We ran r2SCAN+rVV10 on a short-circuited Ir(110)/HfO₂(001)/Ir(110) capacitor with a monoclinic (P21/c) film (film of 8 cation layers held to the polar phase's cell, 2-fold axis a along the polar phase's long axis, face-centred cubic Ir in-plane strained to the film, abrupt, single domain) (remark: not checked against measurements) and found that its ΔE vs. the same capacitor with a polar film is -32 meV per formula unit and its ΔE_interfaces+field relative to the polar capacitor is 0.07 J m-2.
We ran PBEsol with a finer k-mesh on r2SCAN+rVV10 geometries on a shorted capacitor with Ta-ended TaN(111) electrodes on both sides of monoclinic (P21/c) Hf₀.₅Zr₀.₅O₂ (001) (8 cation planes thick, ordered alloy, clamped to the polar phase's lattice, twofold axis a along the polar phase's long axis, rock-salt TaN strained to fit the film, abrupt single-domain model) (remark: not checked against measurements; an electrode reconstructed in the reference capacitor) and found that its ΔE vs. the same capacitor with a polar film is -40 meV per formula unit.